DFT results

* Sm4GaSbS9 in Aea2, orthorhombic: PBE+D3 (remark: 4f levels left out) calculated least direct gap 2.19 eV [measured: optical gap = 2.23 eV (orthorhombic)]
* CsSmCdSe3 in Cmcm, orthorhombic: HSEsol (remark: 4f levels left out) calculated least direct gap 2.96 eV [measured: band gap = 2.47 eV (single crystal, (010) face)]
* thio-LISICON Li4GeS4: HSEsol calculated least direct gap 3.60 eV [measured: band gap = 4.13 eV (orthorhombic)]
* rocksalt rubidium iodide in Fm-3m, cubic, on the r2SCAN+rVV10 structure: r2SCANh calculated least direct gap 5.09 eV [measured: band gap = 6.1 eV (rocksalt)]